{"compound": "ytterbium niobate (YbNbO4)", "space_group": "C2/c", "method": "DFT-r2SCAN", "average volume per atom [Å³/atom]": 12}
{"compound": "Mg2 N2 Sr1", "space_group": "P-3m1", "method": "r²SCAN+rVV10", "average volume per atom [Å³/atom]": 14}
{"compound": "Cu6 Mn9 O20", "space_group": "Cm", "method": "r²SCAN+U+rVV10", "average volume per atom [Å³/atom]": 10}
{"compound": "Y2Ni4GeP3", "space_group": "P4mm", "method": "DFT-r2SCAN", "average volume per atom [Å³/atom]": 14}